First-principles data

- gaseous Mo(EtCp)⁺, triplet, rearranged, cation of: (ethylcyclopentadienyl)molybdenum: r2SCAN-D4//ωB97X-D3(BJ) electronic energy of the quintet relative to the triplet 0.19 eV
- gaseous MoCp(CO)⁺, triplet, cation of: carbonyl(cyclopentadienyl)molybdenum: ωB97M-V//ωB97X-D3(BJ) electronic energy of the quintet relative to the triplet 0.32 eV
- gaseous RuCl3⁺, triplet, cation of: ruthenium trichloride: ωB97M-V//ωB97X-D3(BJ) electronic energy of the quintet relative to the triplet 0.16 eV
- gaseous MoF2(NH2)⁻, triplet, anion of: amidodifluoromolybdenum: PBE0-D3(BJ)//ωB97X-D3(BJ) (remark: a ground state's spin is unsure) electronic energy of the quintet relative to the triplet -0.01 eV
- gaseous Ta(NEt2), name: (diethylamido)tantalum: B2GP-PLYP-D3(BJ)//ωB97X-D3(BJ) (remark: spin-contaminated) electronic energy of the quintet relative to the triplet 0.47 eV
- gaseous PdO(OH)⁺, triplet, cation of: hydroxooxopalladium: ωB97M-V//ωB97X-D3(BJ) (remark: spin-contaminated) electronic energy of the quintet relative to the triplet 0.17 eV
- gaseous Mo(EtCp)(CO)⁻, triplet, anion of: carbonyl(ethylcyclopentadienyl)molybdenum: B2GP-PLYP-D3(BJ)//ωB97X-D3(BJ) (remark: a ground state's spin is unsure; spin-contaminated; an electronic state is unsure) electronic energy of the quintet relative to the triplet 0.05 eV
- gaseous Mo(NtBu), name: (tert-butylimido)molybdenum: r2SCAN-D4//ωB97X-D3(BJ) (remark: a ground state's spin is unsure) electronic energy of the quintet relative to the triplet -0.35 eV